Ga₂TeSH₂ (No. 1) / HSE06+D3(BJ) / mean electron mass: 0.33 electron masses
LiVF₆ (No. 225) / mTASK / calculated band gap: 4.15 eV
MoPtCu (No. 187) / PET-OMAD-S (machine-learned potential) / volume: 13.9 Å³ per atom
Mg2LaGdSc4Pt4 (C2/m) / PBEsol / volume: 20.6 Å³ per atom